Calculated properties

At the r2SCAN on HSE06 geometries level, Pd on Ti's site in tetragonal SrTiO3 (I4/mcm) (charge -1, spin 1/2, about C1 symmetry, nucleus: O with 1 Ti at 1.94 Å, 1 Pd at 1.99 Å and 4 Sr at 2.62 to 2.89 Å, 1.99 Å from the atom with the most spin) (remark: some of the distortion may be the host's own) shows a ¹⁷O NQCC of -6.01 MHz and a site spin magnetisation (Voronoi-cell integration) of 0.009 electrons.
At the r2SCAN molecular dynamics level, a lattice O atom given an initial recoil energy in IGZO (layered Ga/Zn-ordered structure (b < a < c), 1 Ga + 3 In bonded neighbours, 182-atom box, T = 0 K, kick tilted about 3° from [1̄00], 28° off the nearest bond direction, miss distance 1.1 Å to the In atom 2.0 Å ahead) (remark: may be off, as a trajectory didn't conserve energy well) shows a maximum PKA displacement at a recoil energy of 20.6 eV of 2.79 Å and a maximum PKA displacement at a recoil energy of 22.6 eV of 2.83 Å.
At the rev-vdW-DF2 level, SiH₄(ads) → SiH₃(ads) + H(ads) on TaSi₂(101̄2) (Si termination, I precoverage 6.5 nm⁻²) (in-plane cell area 1.53 nm²) (remark: this method missed its lab check on clean surfaces' barriers; the surface itself rearranges; the layer rearranges into a higher form than its reference, and a lower one may exist; an adsorbed state may be short-lived; the barrier may be far too high, as the path may not begin at the reactant's lowest pose; the search may have missed a lower arrangement of the layer; getting through the layer probably has a higher barrier) shows a reverse reaction barrier with respect to separately adsorbed products of 0.40 eV.
According to HSE06 on r2SCAN geometries, an added Pd atom in a-InGaZnO₄ (defect charge +2, ensemble average over cells) (remark: not checked against measurements; a learned potential made the glass; a saddle is unconfirmed; a lower path may be missing) has an overall barrier to travel 10 Å from the most stable position of 3.02 eV.
At the DFT (r2SCAN) level, C on Si's site next to P on Si's site in 3C-SiC (F-43m) (3C polytype, charge +1, Cs symmetry, local vibrational mode: the highest of 6, mostly of atoms other than the defect's C and P, in a phonon gap) (remark: its lab check passed, but had no case like this) shows an ω_harm of 721 1/cm and a wavenumber ν̃ in the harmonic approximation (C-13 replacing one C-12 atom 1.69 Å away from the defect's C) of 716 1/cm.
According to hybrid DFT (HSE06), the C–Sn complex (C_{O}–Sn_{Ga}) in monoclinic gallia (most favourable atomic arrangement for each defect charge) (remark: not checked against measurements) has a defect relaxation volume in charge state +1 at E_F = E_VBM of 11.1 Å^3, a V_rel (q = +1, E_F = CBM) of 18.6 Å^3, a strain derivative of the defect formation energy, dE_f/dε, for biaxial tension in the (001) plane, q = +1, E_F at the VBM of -346 meV/% and a slope of defect formation energy vs. tensile strain, uniaxial stress along [100], charge +1, Fermi level at the valence band edge of -131 meV/%.
According to harmonic transition-state theory on optB88-vdW//rev-vdW-DF2, the surface reaction HCOOH_ads → HCOO_ads + H_ads on Mo(321) with 10.8 × 10¹⁴ cm⁻² of preadsorbed F (in-plane cell area 1.11 nm²) (remark: the same calculation in rev-vdW-DF2 missed its lab check on clean surfaces' barriers) has a 200 °C forward rate constant, log10(k/s⁻¹) of 7.0, a 300 °C forward rate constant, log10(k/s⁻¹) of 8.1, a 400 °C forward rate constant, log10(k/s⁻¹) of 8.8 and a lg(k_rev/s⁻¹) at 300 °C, site-normalised, unit coverages of 3.1.
According to PBE0-D3(BJ)//ωB97X-D3(BJ), the gas-phase dissociation LaH(NEtMe)2 → LaH(NEtMe) + NEtMe (remark: not checked against measurements) has a D_0 of 3.40 eV.
According to r2SCAN+rVV10//rev-vdW-DF2, SiH₃Cl* → SiH₃* + Cl* on the Si-terminated CoSi₂(111) surface with 3.6 CO/nm² preadsorbed (in-plane cell area 1.12 nm²) (remark: the same calculation in rev-vdW-DF2 missed its lab check on clean surfaces' barriers) has an activation energy (E_a) relative to the adsorbed reactant state of 0.81 eV, a reverse reaction barrier with respect to separately adsorbed products of 1.34 eV, a transition-state energy referenced to the vapour-phase reactant of 0.43 eV and a transition-state destabilisation relative to the clean surface, both energies referenced to the gas (positive = less stable) of -0.08 eV.
At the PBEsol on HSE06 geometries level, the Se–H complex (Se_{Si}–Hᵢ) in silicon-I (charge 0, spin 1/2, about C3v symmetry, nucleus: Si with 4 Si at 2.35 to 2.36 Å, 5.84 Å from the atom with the most spin, mean of 3 alike) (remark: the cell is far too small for this state; the isotropic part lacks core polarization) shows a Fermi-contact hyperfine coupling a for silicon-29 of -20.1 MHz and a ²⁹Si anisotropic hyperfine parameter b (with A∥ = a + 2b) of -0.33 MHz.
According to rev-vdW-DF2, an ordered monolayer of the phosphonic acid C6H6F9O3P (R-PO(OH)2 → RPO3H* + ½ H2, R = 1H,1H,2H,2H-perfluorohexyl) on (111) face of bare iridium (Γ = 2.24 molecules nm⁻², 1/cell) (remark: not checked against measurements) has a surface work function prior to functionalisation of 5.79 eV.
According to DD-PBE0 on HSE06 geometries, S on O's site next to Zr on Si's site in α-quartz SiO2 (P3221) (charge -1, spin 1/2, about C1 symmetry, nucleus: O with 2 Si at 1.62 Å, 3.3 Å from the atom with the most spin) has an isotropic hyperfine interaction with the oxygen-17 nucleus of -8.56 MHz, a ¹⁷O anisotropic HFCC A_aniso (A∥ = A_iso + 2A_aniso) of -0.65 MHz, a ¹⁷O NQCC of -5.39 MHz and a site spin magnetisation (Voronoi-cell integration) of 0.013 electrons.
According to RPBE//r2SCAN+rVV10, the etch step (*Ge)GeF3 + HF(g) + NH3(g) → *GeH + GeF4(g) + NH3(g) (HF breaking the last Ge-Ge back bond, with NH3 as the proton's relay; once the site has reacted with 2 HF) on (111)-oriented germanium in which every top surface atom carries one H atom (simulation cell of 1.25 nm²) (remark: not checked against measurements) has a co-adsorption energy of the two reactant molecules (negative if bound) of -0.56 eV.
At the RPBE//rev-vdW-DF2 level, AlH(CH3) adsorbed on Al-terminated θ-CuAl2(001) precovered with 2.2 dmap per nm² (1.83 nm² cell, dmap: 1-dimethylamino-2-propoxide) (remark: the same calculation in rev-vdW-DF2 missed its lab check on clean surfaces; the surface itself rearranges) shows an energy of formation from Al(s) and CH₄(g) of 0.48 eV.
According to rev-vdW-DF2, AlCl on the Al/Rh-terminated (110) surface of RhAl at an initial Cl coverage of 5.9 atoms nm⁻² (in-plane cell area 1.01 nm²) (remark: an adsorbed state may be short-lived) has a net Bader charge of the adsorbate of 0.96 e, a ΔΦ (after minus before adsorption) of 0.09 eV and a top harmonic vibrational frequency of the adsorbed species of 562 1/cm.
At the DFT (PBEsol) level, the band of the Al-O stretch of O bonded to two Al and Hf (one mode per cell) at the reacting site after the step HfCl4 → HfCl3* + Cl* on bare α-Al2O3(0001) (1.4 nm² cell) (remark: other bonds also changed, which the equation doesn't show; the product may have lower forms) shows an average length of the stretching bonds of 1.788 Å.
According to r2SCAN molecular dynamics, a recoiling Hf atom in HfO2 (monoclinic baddeleyite structure, axes a < b < c, β = 99°, bonded to 7 O, 192-atom cell at 0 K, kicked about 3° off the line of one of its bonds, towards that neighbour, 3° from pointing at a bonded neighbour, 112° from the c axis, on a line that passes 0.2 Å from the O atom 2.0 Å ahead, one trajectory after a recoil of 51.4 eV) has a potential energy relative to the perfect crystal at 92.81 fs of 32.61 eV, a potential energy relative to the perfect crystal at 139.21 fs of 32.42 eV, a potential energy relative to the perfect crystal at 206.61 fs of 33.28 eV, a potential energy relative to the perfect crystal at 311.6 fs of 26.67 eV, a potential energy relative to the perfect crystal at 465.35 fs of 23.43 eV and a potential energy relative to the perfect crystal at 694.09 fs of 19.97 eV.
At the ωB97X-D3(BJ) level, an intermediate of the gas-phase ligand exchange HfI4 + BCl3 → HfClI3 + BCl2I (singlet, with both the old and the new bonds) shows a scissile Hf–I bond distance of 2.95 Å, a MBO of the Hf–I bond that breaks in the reaction of 0.56, a scissile B–Cl bond distance of 1.88 Å, a MBO of the B–Cl bond that breaks in the reaction of 0.96, a distance between the Hf and Cl atoms that become bonded in the reaction of 2.69 Å and a Mayer bond index of the Hf-Cl bond that the reaction creates of 0.42.
At the harmonic transition-state theory on RPBE//rev-vdW-DF2 level, the reaction Ti(N(CH3)2)3(Cp)* → Ti(cyclo[CCHCHCHCH])(N(CH3)2)3* + H* on Si-terminated C54-TiSi2(111) precovered with 8.8 Cl per nm² (in-plane cell area 1.82 nm²) (remark: the surface itself rearranges; the layer rearranges into a lower form than its reference; an adsorbed state may be short-lived; counts from the reactant's rearranged layer; the top may be too high, as its layer is in a higher form than the reactant's; may include a further rebuilding of the surface; may be too fast, as any rise to the separated fragments isn't counted; the reactant is unbound in this method, so this means little) shows a 200 °C forward rate constant, log10(k/s⁻¹) of -20.7, a 300 °C forward rate constant, log10(k/s⁻¹) of -14.6 and a 400 °C forward rate constant, log10(k/s⁻¹) of -10.3.
At the harmonic transition-state theory on r2SCAN+rVV10//rev-vdW-DF2 level, the reaction Al(C2H5)2(Cp)* → Al(C2H5)2* + (Cp)* on Al-terminated NiAl(100) (remark: the same calculation in rev-vdW-DF2 missed its lab check on barriers; an adsorbate's ring lies on the surface, and has nearly left its metal; no saddle was found on the path) shows a 200 °C forward rate constant, log10(k/s⁻¹) of 11.8, a 300 °C forward rate constant, log10(k/s⁻¹) of 12.4 and a 400 °C forward rate constant, log10(k/s⁻¹) of 12.7.
At the harmonic transition-state theory on rev-vdW-DF2 level, the reaction Rh(EtCp)(chd)* + O* → Rh(EtCp)* + cyclo[CH(O)CHCH2CH2CHCH]* on Rh(211) precovered with 7.9 O per nm² (1.78 nm² cell, chd: 1,3-cyclohexadiene) (remark: this method missed its lab check on clean surfaces' barriers; the layer rearranges into a higher form than its reference, and a lower one may exist; an adsorbate's ring lies on the surface, and has nearly left its metal; the barrier may be too high, as the path starts above the reactants' lowest state; the barrier may be too low, as DFT didn't follow the whole path; DFT didn't follow the whole path; may be too fast, as any rise to the separated fragments isn't counted) shows a 200 °C forward rate constant per site at unit coverages, log10(k/s⁻¹) of -17.2, a 300 °C forward rate constant per site at unit coverages, log10(k/s⁻¹) of -11.9 and a 400 °C forward rate constant per site at unit coverages, log10(k/s⁻¹) of -8.2.
According to HISS, O_i near the a-HfO₂/a-SiO₂ interface (z = 4.0 Å into a-SiO₂ (z = 0 at interface 1), nearest bonded atoms 2 O at q = +2 and 3 Hf at q = -2) (remark: one site in one model; the defect moves or rebonds away from this site; not converged with the cell's size; its depth differs with its charge; the same calculation in HSE06 missed its lab check) has an effective U for charge state -1 of -0.94 eV.
According to CCSD(T)//ωB97X-D3(BJ), the gas-phase dissociative electron attachment e⁻ + SbH2(NHtBu) → SbH(NHtBu) + H⁻ (remark: not checked against measurements) has a thermochemical threshold E_th(0 K) of 1.95 eV.
According to RPBE ΔSCF on r2SCAN+rVV10 geometries, a surface N atom (bonded to 5 Ti, and to C of the adsorbate; level with the adsorbate-free surface's top heavy atom) beside intact adsorbed CF2 on bare TiN(100) (coverage 0.86 per nm²) (remark: its lab check passed, but had no case like this) has an E_B(N 1s) (E_F = 0, calibrated to one experimental line) of 397.85 eV and a N 1s CLS relative to the substrate component of 0.63 eV.